DFT results

ScRh2Al (R-3m)
functional: DFT (r2SCAN)
ΔHf: -1.11 eV atom⁻¹

MnFeO3 (P-1), start: HSE06
functional: spin-polarised G0W0@HSE06
HSE06+G0W0 offset of the lowest empty d level above the conduction band minimum: 0.00 eV

RbKAgMgF6 (P4mm)
functional: DFT (r2SCAN)
magnetic moment per atom: 0.00 μ_B/atom

NaMo2F7 (Fm-3m)
functional: hybrid DFT (HSE06)
magnetic moment per atom: 0.00 μ_B/atom